According to HSE06, the (001) surface of WAg (space group Cmme) (9.3 Å film) has a work function Φ of 4.51 eV.
According to OFR2, Se4SnZr (space group #44) (remark: doubtful: it includes the strain energy of another functional's geometry) has a formation energy of -0.89 eV per atom.
According to PBEsol+SOC, U2SbAsSe2 (space group P21/m) has a net spin moment of 0.62 μB per atom.
According to HSE06, As2Cd2KRb (11-20) (space group #164) (d_slab = 6.8 Å) has a computed minimum direct band gap of 0.978 eV.
At the r2SCAN+SOC level, NaCl-type thorium monocarbide shows a cell volume per atom of 19.1 A^3/atom.
According to PET-OMat-S+D3(BJ) (machine-learned potential), B substituting for In (site 2 of 2) in In2GaAl3As6 (space group P3m1) (1 in 8) has a substitutional energy of 1.07 eV.
At the BLYP level, BiCs3CuRb2Sb (space group #160) shows a θD from elastic constants of 102.4 K.
According to r2SCAN, Al2Co5Ti3 (1 1 0) (space group #123) (d_slab = 4.1 Å) (remark: doubtful) has a surface formation energy of 2.26 J/m2.
At the HSE06 level, CsRbTe3 (space group #36) (remark: doubtful) shows a hole conductivity effective mass (directional harmonic mean) of 1.327 m₀.
At the PBEsol level, ordered CdS0.25Te0.75 (space group #31) shows a bulk elastic modulus of 45 GPa.
At the optB88-vdW level, CdHgTe4Zn2 (space group #115) shows an elastic stiffness constant C44 of 20.06 GPa.
At the PBEsol level, Bi2Sc6Zn (space group #189) shows a lowest optical-branch frequency at the BZ center (negative for an imaginary mode) of 64.41 1/cm.